Calculated properties

(110) cubic AgTeF6 surface [Fm-3m], 9.1 Å film
functional: hybrid DFT (HSE06)
remark: doubtful
work function φ: 6.68 eV

(110) tetragonal Ti4IrAu surface [P4/mmm], 8.6 Å film
functional: r2SCAN+SOC
work function φ: 4.07 eV

WSeTe, substitutional gallium on the tungsten site (GaW) in a sheet, 25% Ga
functional: DFT (r2SCAN)
remark: doubtful
work function φ: 5.35 eV

(100) monoclinic Ca3Mg2Al7 surface [C2/m], 13.8 Å film
functional: DFT-PBEsol
work function φ: 3.44 eV